First-principles data

Formula	Case	Method	Distance from Be to O (the nearest O among the neighbors of Be and of its starting site) [Å]	Stretching force constant between Be and O (the nearest O among the neighbors of Be and of its starting site) [eV/Å²]	Distance from Be to O (the 2nd nearest O among the neighbors of Be and of its starting site) [Å]	Stretching force constant between Be and O (the 2nd nearest O among the neighbors of Be and of its starting site) [eV/Å²]	Distance from Be to O (the 3rd nearest O among the neighbors of Be and of its starting site) [Å]	Stretching force constant between Be and O (the 3rd nearest O among the neighbors of Be and of its starting site) [eV/Å²]
corundum (Al2O3)	Be-on-Al substitution, charge +3, Be relaxed off the site	PBEsol	1.57	10.3	1.59	9.0	1.65	5.0